HSE06 predicts that Ti on B's site in BN (F-43m) (remark: this method missed its lab check on levels) has a PL band width W(300 K) for hole capture by the 0 state of 0.61 eV.
r2SCAN predicts that the twin boundary on (31-42) in hcp Re (remark: not checked against measurements; may depend on the cell's size) has a work of separation of 5.50 J/m2.
r²SCAN+rVV10 predicts that one HF molecule in amorphous carbon-doped silicon oxide (SiCOH) with a methyl/Si molar ratio of one third (represented by Si₃₀C₁₀O₅₅H₃₀) (at one cell's lowest site, centred 2.45 Å from the nearest atom of the undisturbed glass, closest contact H to O 1.64 Å, at rest) (remark: the glass is a bond-switching model) has a QTAIM charge of the molecule of -0.05 e, a molecular bond length of 0.954 Å, a Δr_max of the host atoms of 0.21 Å and a strain energy stored in the glass of 0.06 eV.
B2GP-PLYP-D3(BJ)//ωB97X-D3(BJ) gives the gas-phase dissociation ZrF2(NMe2)2 → ZrF2(NMe2) + NMe2 (remark: not checked against measurements) an energy required to break the bond at T = 0 K of 3.84 eV.
PBEsol gives polar o-Hf₀.₅Zr₀.₅O₂ with 6.25% of the cations replaced by Ge ((001) film at -3% biaxial strain, one quasi-random Hf15Zr15Ge2O64 cell, single domain, axis 1 the long one and 3 along the polarization as counted from fluorite) (remark: not checked against measurements) an e31 of -0.80 C m⁻², an e32 of -1.68 C m⁻², an e15 of -0.04 C m⁻² and an e24 of 0.75 C m⁻².
r²SCAN+rVV10 predicts that (2,4-dimethylpentadienyl)(ethylcyclopentadienyl)ruthenium adsorbed on bare α-MoO3(010) (coverage 0.77 per nm², intact) (remark: electrons probably enter the slab's conduction band, so it's sensitive to the cell and method) has a total Bader charge summed over the adsorbate atoms, net of nuclear charge of 1.67 e and an E_vac(after adsorption) − E_vac(before adsorption) of -3.86 eV.
HSE06 ΔSCF on r²SCAN+rVV10 geometries predicts that a Hf atom (in Cl2HHfO; bonded to O and 2 Cl, and to 2 O of the surface) of the adsorbed product of the step O-HfCl3* + H2O → O-HfCl2(OH)* + HCl (earlier: HfCl4 binds at O-H and loses Cl as HCl) on α-cristobalite SiO2(101) with 4.9 single silanols per nm² (coverage 0.61 per nm²) (remark: not checked against measurements; the product may have lower forms; less sure for a transition metal in a compound) has a hafnium 4f7/2 core-electron binding energy shift (ΔCEBE) from Hf bonded to 4 Cl in gaseous HfCl₄ of -0.94 eV.
r2SCAN predicts that ruthenium monosilicide (Pm-3m) (in tension along [110], other stresses relaxed) (remark: past the first instability in r2SCAN) has a volumetric strain at a tensile strain of 7.5% of 3.5 %, a volumetric strain at a tensile strain of 10% of 5.0 %, a volumetric strain at a tensile strain of 12.5% of 6.5 %, a volumetric strain at a tensile strain of 15% of 8.1 %, a volumetric strain at a tensile strain of 17.5% of 9.8 % and a volumetric strain at a tensile strain of 20% of 11.6 %.
r²SCAN+rVV10 with spin–orbit coupling gives a single Re-for-Mo substitution in a freestanding 2H-MoS₂ monolayer strained in plane to εxx = εyy = +4% (remark: depends on the cell's size; such values missed their lab check) an E(0/+1) - E_VBM of 0.40 eV, an E_CBM - E(0/+1) of 0.48 eV and a (+1/0) charge transition level relative to the vacuum level of -5.50 eV.
LDA predicts that antiparallel-stacked bilayer HfS₂ (AbC CbA) (under a vertical pressure of 1 GPa, sites lettered from the bottom, anions in capitals) (remark: not checked against measurements) has a total energy (enthalpy) minus that of the AbC AcB stacking of 78.52 meV per unit cell and an interlayer distance between facing atomic planes of 3.219 Å.
r²SCAN+rVV10//rev-vdW-DF2 gives atomic Cl adsorbed on Al/Ni-terminated NiAl(110) precovered with 7.5 AlCl per nm² (0.94 nm² cell) (remark: the same calculation in rev-vdW-DF2 missed its lab check on clean surfaces; the layer rearranges into a higher form than its reference, and a lower one may exist; an adsorbed state may be short-lived) an adsorption energy ΔE_ads (exothermic negative) of -2.23 eV and an adsorption energy difference from the bare surface (positive if weaker) of 1.22 eV.
rev-vdW-DF2 predicts that CN adsorbed on Si-terminated TaSi2(10-12) (remark: this method missed its lab check; the surface itself rearranges) has an E_form (ref. CH₄(g), NH₃(g), H₂(g)) of 1.88 eV.
PBEsol on HSE06 geometries predicts that a silver substitutional in silicon-I (charge 0, spin 1/2, about Cs symmetry, nucleus: Si with 3 Si at 2.32 to 2.34 Å and 1 Ag at 2.45 Å, 4.0 Å from the atom with the most spin) (remark: not the lowest state that a search found; not HSE06's ground state; may be spin-contaminated; sensitive to the k-mesh; rough, as it's sensitive to the k-mesh; the isotropic part lacks core polarization) has an A_iso(²⁹Si) of -63.5 MHz and an anisotropic ²⁹Si hyperfine constant b (A∥ = a + 2b) of -18.7 MHz.
HSE06-D3(BJ)//r²SCAN+rVV10 predicts that the reaction Y(HCOO)2* + HCOOH(g) → Y(HCOO)3* + H* (on O) at a top Y atom (originally bonded to 5 O) on adsorbate-free Y₂O₃(111) (bixbyite) (1.94 nm² cell) (remark: not checked against measurements; a state may be metastable) has a ligand uptake energy (negative = exothermic) of -1.70 eV.
vdW-DF2 gives HfCl₄ adsorbed on TiN(111) terminated by a complete F layer on the sites of the next N layer (coverage 1.08 per nm², reacted: split into HfFCl3 (with F from the surface, unbound) and Cl (on Ti), 1 Hf-Cl bond opened) (remark: not checked against measurements; an idealized termination; other products may be lower) an energy change on reactive adsorption of the gas-phase molecule (negative if exothermic) of -0.55 eV.
r2SCAN gives an O vacancy near the interface between monoclinic HfO₂(001) and amorphous SiO₂, HfO₂ on top (2.5 Å into the monoclinic HfO2 from interface 1, total charge +2, reaction: H in the O vacancy + H on a nearby anion → the vacancy + H2) (remark: one path at one site in one model; not checked against measurements) a forward activation energy of 1.06 eV, a reverse barrier of 0.64 eV and a total-energy change from initial to final state of 0.41 eV.